We ran GGA-PBE on cesium iodide in No. 38 and found that its density is 0.91 g/cm³, its energy above competing phases is 152 meV/atom and its cohesive energy is 2.43 eV/atom. As measured, CsI (CsCl type, Pm-3m) has a density of 4.51 g/cm³. As measured, CsI (bcc, Pm-3m) has a cohesive energy of 2.67 eV per atom.